We ran r²SCAN+rVV10 on SF₆(ads) on clean Pt(111) (adsorbed without dissociation, 0.94/nm²) (remark: this method missed its lab check) and found that its ΔE_ads (negative means binding) is -0.32 eV.

We ran r²SCAN+rVV10 on BuPO3H2 adsorbed on bare Co(0001) (adsorbed without dissociation, 0.68/nm²) (remark: this method missed its lab check) and found that its ΔE_ads (negative means binding) is -1.75 eV.

We ran rev-vdW-DF2//r²SCAN+rVV10 on NH3 adsorbed on Ge(100)-(2×1), with one Cl on each dimer atom (coverage 0.78 per nm², intact) (remark: not checked against measurements) and found that its ΔE_ads (negative means binding) is -0.41 eV.

We ran HSE06-D3//r²SCAN+rVV10 on Mo(C₆H₆)₂ on clean α-MoO₃(010) (adsorbed without dissociation, 0.77/nm²) (remark: not checked against measurements; the program warned about an electronic state; the gap nearly closes, so it's sensitive to the cell and method; at best metastable, as a reacted form is lower in r2SCAN+rVV10) and found that its ΔE_ads (negative means binding) is -2.01 eV.

We ran HSE06-D3//r²SCAN+rVV10 on MeOH adsorbed on α-quartz SiO2(0001) with 9.7 geminal silanols per nm² (adsorbed without dissociation, 0.70/nm²) (remark: the same calculation in r2SCAN+rVV10 missed its lab check) and found that its ΔE_ads (negative means binding) is -0.63 eV.

When AlCl3 adsorbed on Si(100)-(2×1), with one H on each dimer atom (coverage 0.85 per nm², intact) is calculated with rev-vdW-DF2//r²SCAN+rVV10 (remark: not checked against measurements; counts from the monomer, though the vapour can be largely dimers), the ΔE_ads (negative means binding) is -0.69 eV.

When EtOH adsorbed on bare monoclinic ZrO2(-111) (adsorbed without dissociation, 0.75/nm²) is calculated with HSE06-D3//r²SCAN+rVV10, the ΔE_ads (negative means binding) is -1.50 eV.

We ran RPBE-D3//r²SCAN+rVV10 on HNEt2 adsorbed on hydroxylated monoclinic HfO2(-111), with 2.3 terminal OH and 2.3 bridging OH per nm² (adsorbed without dissociation, 0.76/nm²) (remark: not checked against measurements) and found that its ΔE_ads (negative means binding) is -1.37 eV.